Computed values

gas-phase dissociation SiH(NMe2)3 → Si(NMe2)3 + H by r2SCAN-D4//ωB97X-D3(BJ) (remark: not checked against measurements) -> 0 K bond dissociation energy 3.75 eV
InGaZnO4 [P2/m], Al on Ga's site next to a vacancy of O, with its cations ordered, on the O site with 1 Ga + 3 In neighbours at a mean 2.15 Å, net spin 0 μB at charge +2 and 1 μB at charge +1 by r²SCAN (remark: one charge is never the lowest (negative U); the pair isn't bound at some charges; one charge would lose its carrier to a band; from an extrapolated curve; such values missed their lab check) -> lattice relaxation energy in charge state +1, starting from the relaxed structure of charge state +2 0.59 eV, S<sub>HR</sub> in charge state +1, from the geometry of charge state +2 23
one Xe atom on freestanding N-doped porous graphene (one C₆ ring removed, N substituting for the 6 rim atoms) by transition-state theory on r2SCAN+rVV10 (remark: not checked against measurements; rough, by a factor of ten or more; no tunnelling) -> log10 of the permeation rate per pore in s⁻¹ from the gas at 1 bar and 25 °C -30.2, log10 of the pre-exponential factor in s⁻¹ for permeation per pore from the gas at 1 bar and 25 °C 5.3, log10 of the permeation rate per pore in s⁻¹ from the gas at 1 bar and 400 °C -10.2, log10 of the pre-exponential factor in s⁻¹ for permeation per pore from the gas at 1 bar and 400 °C 5.5
hydrogenated a-Si containing 10 atomic percent hydrogen (represented by H<sub>12</sub>Si<sub>108</sub>), one N2 molecule by r2SCAN+rVV10 (remark: not checked against measurements; a learned potential made the glass; for the intact gas, which may also react with the glass) -> solution energy at the most stable site (relative to the free gas, negative if bound, median of 5 cells) 0.05 eV, energy of solution from the free gas into the most stable site, zero-point energy included (negative if bound, median of 5 simulation cells) 0.08 eV
gas-phase reaction Al(N(CH3)2)F2 → AlF2 + N(CH3)2 by ωB97M-V//PBE0-D3(BJ) (remark: not checked against measurements) -> enthalpy of reaction at 298 K 395.3 kJ mol⁻¹
amorphous HfO<sub>2</sub> surface with an OH density of 6.7 nm⁻², reaction Ru(tmm)(CO)3 → Ru(tmm)(CO)2* + CO (Ru(tmm)(CO)3 = tricarbonyl(trimethylenemethane)ruthenium) at a full inhibitor layer of 3-hexyne (bound by hexyne + H* → C6H11*; 2.5 per nm²), in-plane cell area 1.19 nm², pressure of the gas 10 Pa by transition-state theory on HSE06-D3(BJ)//r2SCAN+rVV10 (remark: not checked against measurements; a higher saddle may lie on the way; from a constrained structure, not a true saddle; one patch of a glass that a learned potential made; with estimated vibrations) -> log10 of the forward rate constant from the adsorbed state (s⁻¹) at 250 °C -22.4
amorphous In-Zn-O with In:Zn = 1:2, Zn atom (bonded to 4 O; 2.89 Å from the defect) at an O vacancy (charge 0; the missing O was bonded to 2 In and 2 Zn; nearest metals Zn at 1.7 Å, In at 1.8 Å, In at 2.1 Å, Zn at 2.9 Å and Zn at 3.5 Å) by r²SCAN (remark: not checked against measurements; a learned potential made the glass; it may ionize in a larger cell; with the core hole its sign may differ) -> Zn 1s binding energy shift without final-state effects, relative to the Zn average in the defect-free film 0.06 eV, change in the atom's initial-state Zn 1s binding energy on introducing the defect -0.11 eV
B-Ta<sub>2</sub>O<sub>5</sub>, F<sub>O</sub>, 8f Wyckoff site, 2 Ta neighbours, mean distance 1.92 Å by DD-RSH-CAM (remark: this method missed its lab check on levels) -> ZPL energy for hole capture by the 0 charge state 5.13 eV, reorganisation energy λ for hole capture by a centre of charge 0 0.91 eV, mean phonon energy ħω for hole capture at q = 0 92 meV, S (Huang–Rhys, lower bound) for h⁺ capture at q = 0 10.0, classical hole capture barrier from the configuration coordinate diagram (initial charge 0) 4.88 eV, E<sub>em</sub> (radiative h⁺ capture, initial charge 0) 4.22 eV
amorphous Ga-Zn-O with Ga:Zn = 5:1, Ga atom (neighbours O at 1.88, 1.89, 1.89 and 1.90 Å; nearest metal Ga at 2.96 Å; 2.02 Å from the defect) at an O vacancy holding one H (charge 0; as H on metal; the missing O was bonded to 3 Ga; nearest metals Ga at 1.7 Å, Ga at 1.8 Å, Ga at 2.0 Å, Ga at 3.2 Å and Ga at 3.5 Å) by LAK on r2SCAN geometries (remark: not checked against measurements; a learned potential made the glass; the isotropic part lacks core polarization; this form is never the stable one in HSE06) -> isotropic hyperfine parameter for ⁶⁹Ga 506 MHz, principal ⁶⁹Ga hyperfine coupling constant of smallest magnitude 485 MHz, principal ⁶⁹Ga hyperfine coupling constant of intermediate magnitude 486 MHz, largest-magnitude principal component of the gallium-69 hyperfine interaction 547 MHz
free-standing (110) slab of tetragonal (P42/nmc) ZrO<sub>2</sub> with 3 cation layers, indices based on a 3.6 × 3.6 × 5.2 Å unit cell, bare surfaces by LDA on r2SCAN+rVV10 geometries (remark: not checked against measurements; the film left that phase as it relaxed, and what it became depends on the search) -> slab energy in excess of the bulk crystal divided by the total area of both surfaces 1.639 J/m2, relative energy ΔE referenced to monoclinic P21/c bulk 957.1 meV per cation, magnitude of the vacuum-level offset between the two faces 0.02 eV
W(110) with 5.3 Cl per nm² on its terrace, etch step *WOCl + *Cl → WOCl2(g) (the W is an adatom, and takes Cl from the terrace), 1.13 nm² cell by r2SCAN+rVV10 (remark: not checked against measurements) -> reaction energy with the adsorbed products as the final state 0.68 eV, ΔE<sub>rxn</sub> with the product adsorbed in its lowest-energy form found 0.16 eV
monolayer H-WTe2 on a polar monolayer of α-In2Se3, 2×2 on √3×√3 cells, rotated by 30°, the polar layer strained to fit, the polar layer's dipole towards H-WTe2, which lies on its fourfold side by optB86b-vdW (remark: not checked against measurements) -> interlayer binding energy 17.79 meV Å⁻², vertical distance between the nearest atomic planes of adjacent layers 3.570 Å, voltage of the top-side vacuum with respect to the bottom-side vacuum 1.272 V